Computed values

Compound; Symmetry; Case; Theory; Remark; Result
α-Al2O3; R-3c, no. 167; Ga atom occupying an Al lattice site, Δμi = 0 for all elements, relative to the elemental phases; r2SCAN with HSE06 band edges; not checked against measurements; "formation energy with Fermi level in mid gap 3.22 eV; most stable charge with Fermi level in mid gap 0.00 e"
surface reaction SiIOCH(CH2N(CH3)2)(CH3)(ads) → dmap(ads) + SiI(ads) on Ni/Si-terminated NiSi(111); -; dmap: 1-dimethylamino-2-propoxide; harmonic transition-state theory on rev-vdW-DF2; "this method missed its lab check on barriers; close to its periodic image, so may depend on the cell's size; the barrier may be too low, as DFT didn't follow the whole path"; "log10 of the forward rate constant in s⁻¹ (200 °C) 11.3; log10 of the forward rate constant in s⁻¹ (300 °C) 11.4; log10 of the forward rate constant in s⁻¹ (400 °C) 11.5; log10 of the backward rate constant in s⁻¹ (300 °C, per site at unit coverages) 3.6"
baddeleyite-type HfO2; -; Ti atom occupying a Hf lattice site, lowest-energy configuration for each charge state; DD-r2SCAN; not checked against measurements; "lowest principal value of the elastic dipole (positive if it expands the crystal) (charge 0) -10.3 eV; middle principal value of the elastic dipole (positive if it expands the crystal) (charge 0) -6.8 eV; highest principal value of the elastic dipole (positive if it expands the crystal) (charge 0) -5.2 eV"
sp²-bonded amorphous BN; -; reaction B-N + NH3 → B-NH2 + H-N of one molecule with one B-N bond, one 1.51 Å bond screened for low saddle-point and product energies, nearest neighbours 3 N for the attacked B and 3 B for the leaving N, whose remaining bonds lie 105° and 135° from this one; r2SCAN on r2SCAN+rVV10 geometries; "barely checked against measurements; the glass is a bond-switching model; probably about 0.2 eV too low, to judge by coupled cluster on molecules; the highest of 2 saddles"; transition-state energy (relative to the free gas and the empty glass) -0.34 eV